DFT results

Task: estimate the DFT-PBEsol result for FrCrS2 (R-3m) (spins up-up-down-down).
Answer: mean nearest-neighbour (NN) spacing 2.682 Å